Computed values

r²SCAN run on InGa3PSb3 in P3m1, +1% uniaxial strain along [0001] finished: calculated band gap = 0.00 eV
r²SCAN run on Au3Cu2Sn in R32 finished: calculated band gap = 0.00 eV